DFT results

We ran ωB97M-V with measured sublimation enthalpies and rev-vdW-DF2's formation energy of the solid on the reaction 3/2 ScCp2Cl(g) + SiH4(g) → ScSi(s) + 1/2 ScCl3(g) + 3 CpH(g) + 1/2 H2(g) (remark: this method missed its lab check) and found that its heat of reaction at 298 K (ΔH) is 2.60 eV.
When an O atom (bonded to 1 Ga and 3 Zn at 1.79 to 2.38 Å) in amorphous Ga-Zn mixed oxide with a molar Ga-to-Zn ratio of 5:1 (melt-quench model no. 6, without defects) is calculated with LAK on r2SCAN geometries (remark: such values missed their lab check; a learned potential made the glass), the ¹⁷O quadrupolar coupling constant C_Q is -3.52 MHz.
When a surface Ni atom (bonded to 9 Ni, and to O and C of the adsorbate; 0.1 Å above the adsorbate-free surface's top heavy atom; one of 2 alike) beside reacted Mo(CO)6 (split into C5MoO5 (on Ni) and CO (on Ni)) on bare Ni(111) (coverage 1.20 per nm²) is calculated with RPBE ΔSCF on r2SCAN+rVV10 geometries (remark: its lab check passed, but had no case like this; other products may be lower; about the mean of a spin-split line), the Ni 2p3/2 binding energy shift relative to the substrate peak is -0.23 eV.
When AlAs [F-43m] (triaxial tension, σ_1 = σ_2 = σ_3) is calculated with r2SCAN (remark: on a k-mesh that may miss the band edges), the calculated band-gap energy at a mean linear strain of 0% is 1.81 eV, the calculated band-gap energy at a mean linear strain of 0.8% is 1.84 eV, the calculated band-gap energy at a mean linear strain of 2% is 1.89 eV, the calculated band-gap energy at a mean linear strain of 4% is 1.66 eV, the calculated band-gap energy at a mean linear strain of 6% is 1.21 eV and the calculated band-gap energy at a mean linear strain of 8% is 0.80 eV.
We ran RPBE on rescaled r2SCAN geometries on a free-standing 2.12 nm thick (001) film of Os2Al3 [I4/mmm] (15 atomic layers, both faces Al-terminated and cut 1.26 Å above the next Os layer) (remark: this method missed its lab check on elements' work functions) and found that its workfunction ϕ is 3.17 eV.
We ran rev-vdW-DF2//r2SCAN+rVV10 on the reaction AlMe2Cl → AlMeCl* + Me* (dissociative adsorption) on clean TiN(100) (cell cross-section 1.16 nm² parallel to the surface) (remark: r2SCAN+rVV10 missed its lab check on barriers; its electronic state is in doubt) and found that its transition-state energy relative to the adsorbed state is 1.81 eV, its TS energy vs. separated reactants is -0.23 eV and its reverse reaction barrier is 0.03 eV.
We ran r2SCAN+rVV10 on Pca2₁ HfO₂ with Sr on 6.25% and Mo on 6.25% of the cation sites (mechanically free, single Hf₂₈Sr₂Mo₂O₆₄ SQS, monodomain, long axis as 1, polarization as 3, sign of P taken from the fluorite reference) (remark: not checked against measurements) and found that its effective thin-film piezoelectric constant d33,f, clamped in plane, along c is -5.11 pm/V.
We ran rev-vdW-DF2 on a 6-atom Ir cluster on bare monoclinic WO3(001) (unreacted with the surface) (remark: the same calculation in r2SCAN+rVV10 missed its lab check) and found that its E_upright/heaped − E_flat is -2.25 eV.
When CeO₂ [Fm-3m] (CaF2-type) is calculated with r2SCAN, the net Bader charge of O on the site with 4 Ce and 6 O nearest neighbors is -1.19 e.
We ran ωB97M-V/SMD//B3LYP-D4 with no outer waters on [Sr(NO₃)(OH)(H₂O)₆]⁰(aq) (distorted dodecahedral, singlet, ligand bound by 1 O; ligand, in any protonation state: nitrate) and found that its HOMO energy is -10.260 eV, its lowest unoccupied molecular orbital (LUMO) energy (state may be diffuse) is 0.422 eV, its solvation energy ΔE_solv in implicit solvent is -152.4 kJ/mol and its molecular electric dipole moment is 14.06 D.
When the vacancy-Si pair (V_N–Si_B) in h-BN (at the measured lattice, charge +1, spin 1/2, about C2 symmetry, nucleus: B with 3 N at 1.43 to 1.44 Å, 2.45 Å from the atom with the most spin, mean of 2 alike) is calculated with r2SCAN on HSE06 geometries, the nuclear quadrupole coupling constant of ¹¹B is 3.74 MHz and the spin density integrated over the atom's Voronoi cell is 0.013 electrons.
When single-layer α-In₂Se₃-structured Al₂S₂Se with atomic planes S/Al/Se/Al/S from the bottom up (geometry optimized from a polar guess, CN 4 metal at the bottom and CN 6 metal at the top) is calculated with r2SCAN (remark: not checked against measurements; another form is lower than the polar one), the lattice parameter a is 3.621 Å, the geometric thickness (between the outermost planes of atomic centers) is 5.98 Å, the signed height of the middle anion over the average metal z is 0.331 Å, the vertical 2D polarization (up is positive) is -19.12 pC/m and the electrostatic potential jump across the slab, top minus bottom vacuum is -2.159 V.
We ran r2SCAN+rVV10 on polar orthorhombic (Pca21) ZrO2 with Zn on 3.12% of the cation sites and compensating vacancies on 1.56% of the O sites (clamped to the polar phase's (111) plane at -2% biaxial strain, in its own lowest orientation, one quasi-random Zr31ZnO63 cell) and found that its mean Zn charge state from Bader partitioning, positive for electron loss is 1.37 e, its mean Zr charge state from Bader partitioning, positive for electron loss is 2.68 e and its mean O charge state from Bader partitioning, positive for electron loss is -1.34 e.
We ran r2SCAN+rVV10 on the etch step (*O)Si(OH)3 + H2O(g) → *OH + Si(OH)4(g) (H2O breaking the last Si-O back bond; once the site has reacted with 2 H2O) on amorphous Si₂N₂O with NH₂, OH and NH surface densities of 1.7, 3.4 and 3.4 nm⁻², respectively (at the Si atom initially coordinated to four O atoms at 1.62, 1.62, 1.63 and 1.63 Å, breaking the 1.62 Å bond, 1.18 nm² supercell) (remark: not checked against measurements; one patch of a glass that a learned potential made; one site of one small amorphous model; the surface is metastable, as it has a lower form) and found that its ΔE_ads prior to reaction (< 0 when bound) is -0.61 eV.
When the etch step (*O)2SiF2 + HF(g) → (*O)SiF3 + *OH (HF breaking the Si-O back bond, with a neighbouring group of the surface as the proton's relay; once the site has reacted with 1 HF) on amorphous SiO₂ surface bearing 1.4 free OH groups per square nanometer (at the Si atom initially bonded to two F (1.58, 1.58 Å) and two O (1.59, 1.61 Å), 1.61 Å bond cleaved, 1.45 nm² surface cell) is calculated with r2SCAN+rVV10 (remark: this method missed its lab check on barriers; a higher saddle may lie on the way; one patch of a glass that a learned potential made; one site of one small amorphous model; other bonds change too; the surface is metastable, as it has a lower form), the intrinsic activation barrier (referenced to the adsorbed reactants) is 1.17 eV, the E_TS (relative to separated reactants) is 0.61 eV, the activation energy of the reverse reaction is 1.50 eV and the effective barrier (largest energy rise from an earlier to a later state along the pathway) is 1.17 eV.
When the reaction Zn(Me2amd)* + F* + H(Me2amd)(g) → Zn(Me2amd)2* + HF(g) (Me2amd = N,N'-dimethylacetamidinate) at the added Zn atom (originally bonded to 5 F) on ZnF₂(110) with one added ZnF₂ unit (simulation cell with a 1.65 nm² cross-section parallel to the surface) is calculated with HSE06-D3(BJ)//r2SCAN+rVV10 (remark: not checked against measurements), the reaction energy for uptake of the ligand is -0.40 eV.